Simulation summary

Q: What does EAM (force field) give for Pd3Au8 [C2/m] (remark: without LO-TO splitting)?
A: The highest phonon wavenumber at q = 0 (without LO–TO splitting) is 147 1/cm.

Q: What does DFT-PBEsol give for Ir3Co2 [R-3m] (remark: without LO-TO splitting)?
A: The highest phonon wavenumber at q = 0 (without LO–TO splitting) is 281 1/cm.